* an O vacancy near the interface of GeO2 on Ge(001), 2.7 Å into the amorphous GeO2 from interface 1, at a site bonded to 2 Ge: r²SCAN (remark: one site in one model; a metastable level in HSE06; includes a wider rearrangement of the stack; the carrier is trapped on other atoms nearby; its rebonding leaves an atom further out short of a bond; not converged with the cell's size; a charge may be bound only by the small cell; the same calculation in HSE06 missed its lab check) ε(-1/-2) − E$_{VBM}$, Ge 0.04 eV
* near-interface Ge vacancy in HfO$_2$/Ge(001), in Ge, 1.8 Å from interface 1 (upper Ge(001) face in contact with HfO$_2$), site coordinated by 4 Ge: r²SCAN (remark: one site in one model; one charge is only metastable; the defect moves or rebonds away from this site; includes a wider rearrangement of the stack; the same calculation in HSE06 missed its lab check) ε(+4/+3) − E$_{VBM}$, Ge -0.26 eV, ε(+3/+2) − E$_{VBM}$, Ge -0.14 eV
* O vacancy close to the Ge(001)/SiO$_2$ interface, Δz = 0.4 Å into Ge from interface 2, site with coordination 2 (all Ge): TASK (remark: one site in one model; a metastable level in HSE06; the same calculation in HSE06 missed its lab check) ε(-1/-2) − E$_{VBM}$, Ge 0.39 eV
* a Ge vacancy near the interface of Al2O3 on Ge(001), 4.7 Å into the Ge from interface 1, the upper (001) face of Ge against Al2O3, at a site bonded to 4 Ge: HSE06 (remark: one site in one model; a metastable level; not converged with the cell's size; this method missed its lab check) ε(0/-1) − E$_{VBM}$, Ge 0.06 eV, E$_C$ − E$_t$ (0/-1, Ge) 0.61 eV, thermodynamic transition level ε(0/-1) relative to the valence band maximum of amorphous Al$_2$O$_3$ 2.34 eV, thermodynamic transition level (0/-1), energy below the conduction band minimum of amorphous Al$_2$O$_3$ 3.10 eV